Cd1 Te3 Zn2 (P63mc, hexagonal)
functional: PBE+D3(BJ)
ΔE_f: -0.35 eV per atom